First-principles data

Task: estimate the DFT-PBEsol result for orthorhombic Al₃BP₃Sb in Amm2.
Answer: average volume per atom 19.9 Å^3/atom

Q: What does hybrid DFT (HSE06) give for tetragonal indium copper telluride (InCuTe₂) in P4̄2₁m (on the lattice of ScCuTe2)?
A: The calculated E_gap is 0.00 eV.
Experimentally, unstrained InCuTe2 (I-42d) has a band gap of 0.96 eV.

Task: estimate the PET-OMat-S (machine-learned potential) result for LaAu2In2 in I4/mmm (remark: without LO-TO splitting).
Answer: highest phonon wavenumber at q = 0 (without LO–TO splitting) 148 cm-1

Q: What does DFT (r2SCAN) give for rhombohedral CdInAsS in R3m?
A: The elastic constant C13 is 36.36 GPa, the elastic constant C33 is 102.3 GPa, the elastic constant C44 is 19.82 GPa, the ν_VRH is 0.323, the longitudinal wave speed c_L in a polycrystal is 4.184 km s⁻¹ and the transverse sound velocity v_t of the polycrystalline aggregate is 2.142 km s⁻¹.